Simulation summary

MgIr2In [P4/mmm], neutral Ir-on-Mg antisite, 32-atom cell; r2SCAN; density of states N(E) averaged over approximately EF ± 0.4 eV: 0.375 states/eV per atom
GaAl3N4 [I-42m], C-for-N substitution, 1/20 substitution; r2SCAN+D4; total magnetic moment per cell: 1 μB; largest local magnetic moment (spin contribution): 0.436 μB
K2PdCd2Cl8 [C2/m]; MACE-MPA-0 (machine-learned potential); atomic volume: 28.5 Å³/atom
MgCd2Zn2Se5 [R3m], (11-20) surface, 4.1 Å film; HSE06; EA: 3.30 eV